Simulation summary

orthorhombic hafnium oxide (Pca2_1, No. 29), C–Si defect pair (CO–SiHf), charge +1, spin 1/2, on the O site with 4 Hf at a mean 2.18 Å, about C1 symmetry, nucleus: O with 1 C at 1.43 Å and 3 Hf at 2.13 to 2.36 Å, 1.43 Å from the atom with the most spin | HSE (remark: the electron may be partly the host's own) | ¹⁷O hyperfine coupling (Axx + Ayy + Azz)/3: -8.73 MHz | anisotropic ¹⁷O hyperfine coupling constant b (A∥ = a + 2b): -14.9 MHz | e²qQ/h for ¹⁷O: -7.46 MHz | η_EFG: 0.08 | integrated spin magnetization in the atom's Voronoi volume: 0.087 electrons | s-orbital spin population in the atom's PAW sphere: 0.001 electrons
hydrogen interstitial (H_i) in amorphous In-Hf oxide with In:Hf = 5:1, simulation cell of 155 atoms, sample ID 5 | DD-PBE0 + transition-state theory with r2SCAN prefactors (remark: a learned potential made the glass; the activation energy is too high, to judge by measurements on In-Ga-Zn oxides) | log10(D [cm²/s]) (q = +1, T = 100 °C): -15.1 | log10(D [cm²/s]) (q = +1, T = 200 °C): -12.2 | log10(D [cm²/s]) (q = +1, T = 300 °C): -10.4 | log10(D [cm²/s]) (q = +1, T = 400 °C): -9.1
InGaZnO4 with an amorphous structure, reaction In-O + HF → In-F + H-O of one molecule with one In-O bond, for a single typical 2.13 Å bond, target In 6-fold coordinated by O, leaving O attached to 1 Ga and 2 In at 98° and 136° to the bond | PBE0-D3(BJ) on r2SCAN+rVV10 geometries (remark: the same calculation in r2SCAN+rVV10 missed its lab check on reaction energies; a learned potential made the glass; other bonds change too; the search is unsure in glasses with a metal; the molecule falls apart with no barrier; the attacked bond doesn't fully break) | ΔrE relative to the infinitely separated molecule and glass, negative if exoergic: -0.58 eV
β-Si3N4(0001) slab covered with 6.0 F/nm² and 6.0 NH/nm², etch step (*N)2SiF2 + H2O(g) → (*N)SiF2(OH) + *NH (H2O breaking the Si-N back bond; once the site has reacted with 1 HF; the site also has a dative bond to *NH2), simulation box with 1.50 nm² in-plane area | r2SCAN+rVV10 (remark: not checked against measurements; other bonds change too) | product energy relative to the separated reactants: -1.24 eV | reaction energy ΔE at the best site identified (product minus isolated reactants): -1.42 eV
hexagonal gallium nitride, Mn–N defect pair (Mn_Ga–N_i), charge 0, spin 5/2, about C1 symmetry, nucleus: Ga with 4 N at 1.92 to 1.96 Å, 3.13 Å from the atom with the most spin | DD-PBE0 on HSE06 geometries (remark: a state with opposed spins is lower; not HSE06's ground state) | integrated spin magnetization in the atom's Voronoi volume: 0.009 electrons
zinc-blende SiGe (F-43m), Ta on Si's site, an ordered alloy, charge -1, spin 1, about Td symmetry, nucleus: Ta with 4 Ge at 2.52 Å, part of the defect and with the most spin | DD-PBE0 on HSE06 geometries (remark: transition-metal guests' couplings missed their lab check; much of the isotropic part may be the PAW potential's error; the PAW potential made test molecules' isotropic parts too large; the orbital term is left out, and may be large; the isotropic part lacks core polarization) | isotropic hyperfine interaction parameter for tantalum-181: -122 MHz
rhombohedral bismuth telluride, substitutional vanadium impurity at the Bi site | r2SCAN+rVV10 | shortest V–Te bond length, q = 0: 2.80 Å | off-center distance of the V dopant, charge state 0: 0.25 Å | shortest V–Te bond length, q = -1: 2.85 Å | off-center distance of the V dopant, charge state -1: 0.22 Å
bilayer with PtSe2 below and SnSSe above, AbC CaB stacking, SnSSe layered S-Sn-Se from the bottom, stacking written from the bottom layer up, anion sites capitalized, lattice mismatch fully accommodated by strain | optB86b-vdW (remark: not checked against measurements) | dipole potential step (upper vacuum relative to lower vacuum): 371.4 mV